According to rev-vdW-DF2, the band of the Ge-H stretch of GeH bonded to three Si (one mode per cell) at the reacting site after the step H* + H* → H2(g) (with one atom from each of two neighbouring top atoms that aren't dimerised (SiH-H and GeH-H); each site atom also has an outer H) on Si(001)-(2×1):H surface (2.4 nm² surface cell) (remark: the product may have lower forms) has a mean length of the stretching bonds of 1.553 Å.